Simulation summary

[B3LYP-D4/C-PCM] TS2 for the aqueous H2O2 oxidation of the Si-Si bond in the SiH(SiH3)2-SiH3 silicon cluster, 2 further explicit waters, etchant at 1 mol/L, multistep oxidation; at this point: Si-O forms, Si-Si breaks, O-O breaks and H transfer: r(Si–Si_leaving) = 2.440 angstrom, imaginary-mode frequency ν_i (magnitude) = 477 cm^-1, incipient Si–O bond length = 2.572 angstrom, entering group–reaction centre–leaving group angle = 42 deg
[HSE06 on r2SCAN geometries] amorphous Ga-Zn-O with Ga:Zn = 5:1, O atom (bonded to 2 Ga and 1 Zn; 3.94 Å from the defect) at interstitial H (charge -1; as a hydroxyl; nearest metals Ga at 2.4 Å, Ga at 2.5 Å, Ga at 2.5 Å, Ga at 2.7 Å and Ga at 2.9 Å) (remark: such values missed their lab check; a learned potential made the glass; metals trap two of the electrons; includes a lasting rearrangement of the glass): C_Q (e²qQ/h) of ¹⁷O = 5.12 MHz
[r2SCAN ΔSCF on r2SCAN+rVV10 geometries] AlN(0001) with 75% F coverage relative to the top-layer Al sites, surface Al atom (bonded to 3 N and F; 1.8 Å below the adsorbate-free surface's top heavy atom) beside intact adsorbed HCl, coverage 1.00 per nm² (remark: its lab check passed, but had no case like this; the slab has an unscreened polarization field; at best metastable, as a reacted form is lower; a bond of the surface opens): final-state component of the Al 2p3/2 CLS (referenced to the substrate line) = 0.27 eV
[LAK on r2SCAN geometries] amorphous In-Ga-Zn oxide (In:Ga:Zn = 10:1:1), O atom (bonded to 3 In; to 4 In without the defect; 2.38 Å from the defect) at an O vacancy holding one H (charge +1; as H on metal; the missing O was bonded to 4 In; nearest metals In at 2.0 Å, In at 2.5 Å, In at 2.6 Å, In at 3.4 Å and In at 4.2 Å) (remark: such values missed their lab check; a learned potential made the glass): C_Q (e²qQ/h) of ¹⁷O = 5.92 MHz
[PBEsol on HSE06 geometries] monoclinic ZrO2 [P21/c], C on O's site next to Ga on Zr's site, charge +2, spin 1/2, on the O site with 3 Zr at a mean 2.09 Å, about C1 symmetry, nucleus: O with 1 Ga at 1.93 Å and 3 Zr at 2.14 to 2.29 Å, 3.07 Å from the atom with the most spin: isotropic hyperfine parameter a for ¹⁷O = -11.0 MHz, ¹⁷O dipolar hyperfine coupling T (A∥ = a_iso + 2T) = -2.48 MHz, oxygen-17 quadrupole coupling constant (QCC) = -2.55 MHz, N↑ − N↓ in the atom's Voronoi cell = 0.016 electrons
[HISS] O vacancy near the interface of amorphous HfO2 on monolayer MoS2, 4.3 Å into the amorphous HfO2 from interface 2, at a site bonded to 4 Hf (remark: one site in one model; one charge is only metastable; includes a wider rearrangement of the stack; not converged with the cell's size; a lower structure may be missing; the same calculation in HSE06 missed its lab check): defect level (+2/+1) above the valence band edge of monolayer MoS2 = 3.67 eV
[r2SCAN with semicore states] amorphous In-Zn oxide (In:Zn = 2:1), O atom (bonded to 3 In and 1 Zn at 2.11 to 2.27 Å), defect-free, quenched sample 5 (remark: such values missed their lab check; a learned potential made the glass): C_Q (e²qQ/h) of ¹⁷O = 3.37 MHz
[r²SCAN] zinc blende SiGe, ruthenium substituting for silicon, an ordered alloy, charge 0, atom: Ge with 1 Ru at 2.37 Å and 3 Si at 2.41 Å, 2.4 Å from the defect (remark: metastable, as the same atoms form a lower defect): ground-state Bader charge of Ge = -0.14 e, shift in the QTAIM atomic charge of Ge from its value in the defect-free crystal = 0.21 e
[rev-vdW-DF2] CH3CH2I* dissociation to CH2CH2I* + H* on N(CH3)2/Mo(110) with 4.5 N(CH3)2 species/nm², 1.12 nm² cell (remark: this method missed its lab check on clean surfaces' barriers; the program warned about an electronic state; the layer rearranges into a higher form than its reference, and a lower one may exist; a lower path, on which other bonds change too, may exist; a reactant or product has no intact minimum): activation energy (E_a) relative to the adsorbed reactant state = 1.04 eV
[GGA-PBEsol] H/Si(100)-(2×1) at 1 ML coverage (one H on each dimerized Si), band of the Si-H stretch of SiH bonded to three Si (the lower in wavenumber of 2 such; 3 modes per cell) at the reacting site after the step Si-H* + Hf(MeCp)2Me(OMe) → Si-Hf(MeCp)2(OMe)* + CH4, 1.2 nm² cell (remark: the product may have lower forms): mean harmonic wavenumber weighted by IR intensity = 2072 cm^-1
[r2SCAN+rVV10] Ti3 cluster on Rh(111), lowest form found, unreacted with the surface (remark: this method missed its lab check; the slab's magnetism may be an artefact): island binding energy per atom with respect to well-separated adatoms (> 0 if bound) = -0.22 eV, energy per atom above the bulk-metal reference = -1.10 eV, E_b/n relative to isolated gas-phase atoms (positive = bound) = 5.98 eV
[CCSD(T)//ωB97X-D3(BJ)] gas-phase dissociative electron attachment e⁻ + SnMe2(OMe)2 → SnMe(OMe)2 + CH3⁻ (remark: not checked against measurements): thermochemical threshold at 0 K = 2.90 eV
[PBEsol at r2SCAN's lattice] InP, complex of carbon substituting for phosphorus and a phosphorus monovacancy, charge +2, Cs symmetry: ⟨d(C–In)⟩ (defect C, 3 neighbors, 64-site cell, 1 k-point) = 2.201 angstrom
[RPBE on rescaled r2SCAN geometries] tetragonal NbP [I41md], self-supporting film (orientation (112), thickness 0.66 nm), 6 atomic layers, unlike faces with the top one Nb-terminated, with 3.4 H atoms/nm² adsorbed in an ordered layer on the top face, 300 K, current along [1-10] (remark: not checked against measurements; for the clean film: functionals differ widely on its moments): ballistic conductance relative to the clean film along the same crystal direction = 0.733
[ωB97X-D3(BJ)] gas-phase WH3F3···AlH3 adduct formed prior to ligand exchange to WH4F2 and AlH2F, singlet: separation of the aluminum and fluorine atoms between which the reaction forms a bond = 3.07 angstrom, Al-F MBO (bond formed on reaction) = 0.00
[HSE06 ΔSCF on r2SCAN+rVV10 geometries] hydroxylated α-cristobalite SiO2(101) (single silanols, 4.9 OH/nm²), C atom (in C6H15O6Si; bonded to 2 H, O and C; one of 2 alike) of the adsorbed product of the step O-Si(OEt)3* + O3 → O-Si(OEt)2(OCHMe-OOOH)* (earlier: Si(OEt)4 binds at O-H and loses OEt as EtOH), coverage 0.61 per nm² (remark: not checked against measurements; the product may have lower forms): C 1s CLS relative to the free Si(OEt)4 molecule, C bound to 2 H, O and C = 0.39 eV
[HSE06] MgO, diffusion of interstitial palladium, path: the lowest for long-range travel, charge 0 (remark: not checked against measurements): E_m = 0.33 eV, migration volume (positive if pressure raises the barrier) = 0.5 Å^3, strain derivative of the migration barrier for biaxial strain in the (001) plane (tensile positive), minimum over orientations = -36 meV/%, highest slope of migration energy vs. tensile biaxial strain in the (001) plane among hop orientations = 50 meV/%, lower limit over orientations of the slope of hopping barrier versus tensile strain, uniaxial loading along [110] = -25 meV/%, maximum strain derivative of the migration barrier over orientations, uniaxial stress along [110] (tensile strain positive) = 42 meV/%
[r²SCAN] oxygen-vacancy–nitrogen complex near the interface of an amorphous HfO2 film on amorphous InGa3Zn2O8, 0.7 Å into the amorphous InGa3Zn2O8 from interface 1 (remark: one site in one model; shallow levels aren't counted; includes a wider rearrangement of the stack; a more oxidized form may be more stable): preferred charge state for a Fermi level at the valence band top of amorphous InGa3Zn2O8 = 5 e
[HSE06] GaN, complex of beryllium substituting for gallium and calcium substituting for gallium, charge -1, spin 1/2, about C1 symmetry, nucleus: Ga with 4 N at 1.94 to 1.96 Å, 4.46 Å from the atom with the most spin (remark: the isotropic part lacks core polarization): gallium-69 contact hyperfine constant = 22.0 MHz, axial hyperfine coupling constant b of ⁶⁹Ga (with A∥ = a + 2b) = 6.85 MHz
[HSE06] 4H-SiC, silver substituting for silicon, 4H polytype, charge -2, spin 1/2, on the hexagonal site of Si, about C1 symmetry, nucleus: C with 4 Si at 1.87 to 1.90 Å, 6.35 Å from the atom with the most spin: isotropic ¹³C hyperfine coupling constant = 11.7 MHz, b(¹³C) (where A∥ = a + 2b) = 5.34 MHz, N↑ − N↓ in the atom's Voronoi cell = 0.045 electrons, net s-electron spin within the atom's projector augmented-wave sphere = 0.003 electrons, N_p↑ − N_p↓ in the atom's PAW sphere = 0.028 electrons
[GGA-PBEsol] single Co adatom on 1.5% biaxially tensile-strained Ti(0001) (remark: the adatom is metastable, as it's lower once it enters or rearranges the surface; functionals disagree on its spin): adatom–Ti bond length (shortest) at the most stable site = 2.26 angstrom, height h at the preferred adsorption site, above the top atom of the clean surface = 1.50 angstrom, absolute value of the Hirshfeld-projected spin moment on the adatom, most stable site = 0.01 Bohr magnetons
[HSE06] near-interface oxygen vacancy in the a-Al2O3/ZnO(11-20) stack, 0.5 Å into the ZnO from interface 1, at a site bonded to 1 Al + 3 Zn (remark: one site in one model; a metastable level; this method missed its lab check; includes rebonding): ε_vert(+1→+2) − E_VBM(ZnO) = 0.81 eV, relaxation energy after the vertical transition from charge +1 to +2 = 1.51 eV, configuration coordinate displacement ΔQ for the +2/+1 transition = 7.4 amu^½ Å
[r²SCAN] a-InGaZnO4 obtained at a quenching rate of 270 K ps⁻¹, O atom (bonded to 1 In, 1 Ga and 2 Zn; 3.06 Å from the defect) at an O vacancy with one H 4.0 Å away (charge +1; as H on metal; the missing O was bonded to 1 In and 2 Zn; the metals nearest to the vacant site are Zn at 1.8 Å, In at 2.2 Å, Zn at 2.3 Å, In at 2.8 Å and Ga at 3.1 Å) (remark: such values missed their lab check; a learned potential made the glass; includes a lasting rearrangement of the glass): C_Q (e²qQ/h) of ¹⁷O = 2.12 MHz, quadrupolar asymmetry = 0.69
[r2SCAN+rVV10] GaF3(01-12) at its fivefold site, reaction Ga(dmae)* + 2 F* → Ga vacancy + GaF2(dmae)(g) (dmae = 2-dimethylaminoethoxide) at a top Ga atom (originally bonded to 5 F), 2.01 nm² cell (remark: not checked against measurements): energy required for desorption of the etch product = 5.21 eV
[r²SCAN] amorphous Ga-Zn-O with Ga:Zn = 1:1, Zn atom (bonded to 3 O; to 4 O without the defect; 1.84 Å from the defect) at an O vacancy with one H 3.9 Å away (charge -1; as H on metal; the missing O was bonded to 3 Ga; the metals nearest to the vacant site are Ga at 1.3 Å, Ga at 1.5 Å, Zn at 1.8 Å, Zn at 3.2 Å and Zn at 3.3 Å) (remark: such values missed their lab check; a learned potential made the glass; metals trap two of the electrons): C_Q(⁶⁷Zn) = 22.3 MHz, quadrupolar asymmetry = 0.23
[harmonic transition-state theory on rev-vdW-DF2] H2* → 2 H* on the (110) facet of NiAl, Al/Ni-terminated and precovered with 4.3 N(CH3)2 per nm², 0.94 nm² cell (remark: this method missed its lab check on clean surfaces' barriers; the barrier may be far too high, as the path may not begin at the reactant's lowest pose; any barrier to entering the layer is left out): common logarithm of the reaction probability per surface collision from the gas phase at 300 °C, layer blocking not included = -3.7
[LAK on r2SCAN geometries] amorphous Ga-Zn oxide (Ga:Zn = 1:5), O atom (bonded to 1 Ga and 2 Zn; 3.17 Å from the defect) at an O vacancy holding two H (charge +2; as one H on metal and a hydroxyl; the missing O was bonded to 1 Ga and 3 Zn; nearest metals Ga at 1.8 Å, Zn at 1.9 Å, Zn at 2.5 Å, Ga at 3.2 Å and Zn at 3.2 Å) (remark: such values missed their lab check; a learned potential made the glass): C_Q (e²qQ/h) of ¹⁷O = 3.49 MHz
[RPBE on r2SCAN geometries] InGaAs2, PKA on the As sublattice, CuAu-ordered zinc blende structure, bonded to 2 Ga and 2 In, 144-atom cell at 0 K, kicked along [1 -0.47 -0.69], 56° from pointing at a bonded neighbour, on a line that passes 1.2 Å from the In atom 4.8 Å ahead, one trajectory after a recoil of 13.1 eV (remark: not checked against measurements): trajectory's peak potential energy above that of the defect-free crystal = 9.24 eV
[r2SCAN+rVV10] bare W(110) surface, surface W atom (bonded to 10 W, and to 2 C of the adsorbate; 0.1 Å above the adsorbate-free surface's top heavy atom) beside intact adsorbed ZrCp(NMe2)3, coverage 0.88 per nm² (remark: partly dissociated, with a bond stretched by over 18%): W-W bond length (min) = 2.76 angstrom, longest W-W bond distance = 3.22 angstrom, distance from W to the nearest C atom of the adsorbate = 2.29 angstrom, max. W-C bond length (substrate-adsorbate) = 2.60 angstrom
[TASK] interstitial carbon near the 4H-SiC(0001)/Al2O3 interface, 0.7 Å into the amorphous Al2O3 from interface 1, the Si face, (0001), of 4H-SiC against Al2O3, bonded to 1 C + 3 Si at charge +2, bonded to 4 Si at charge -2 (remark: one site in one model; includes a wider rearrangement of the stack; the defect moves or rebonds away from this site; not converged with the cell's size; its depth differs with its charge; the same calculation in HSE06 missed its lab check): spacing of the (q/q−1) and (q+1/q) charge transition levels, U_eff = ε(q/q−1) − ε(q+1/q), at q = 0 = 0.71 eV
[r²SCAN] amorphous In-Ga-O with In:Ga = 1:1, 14 O atoms (those within 4 Å of the defect) at an O vacancy holding one H (charge -1; as H on metal; the missing O was bonded to 3 In and 1 Ga; nearest metals Ga at 1.5 Å, In at 2.4 Å, In at 2.4 Å, In at 2.5 Å and Ga at 3.6 Å) (remark: not checked against measurements; a learned potential made the glass; it may ionize in a larger cell; metals trap two of the electrons, and in HSE06 such forms are almost never as stable as charge +1; without the cell's charged background, about 0.2 eV higher per unit of positive charge): average defect-induced change in the initial-state O 1s binding energy of the same atoms = -0.18 eV
[HSE06 ΔSCF on r2SCAN geometries] a-In–Ga–Zn–O with cation ratio In:Ga:Zn = 1:4:1, Ga atom (neighbours O at 1.83, 1.88 and 1.88 Å; H at 1.58 Å; nearest metal Zn at 2.99 Å; 1.58 Å from the defect) at interstitial H (charge -1; as H on metal; nearest metals Ga at 1.6 Å, Ga at 2.1 Å, In at 3.1 Å, Ga at 3.3 Å and Ga at 3.4 Å) (remark: not checked against measurements; a learned potential made the glass; usually not the lowest form at this charge; includes a lasting rearrangement of the glass; without the cell's charged background, about 0.2 eV higher per unit of positive charge): XPS chemical shift ΔE_b of the Ga 2p level relative to its mean in the defect-free film = 0.14 eV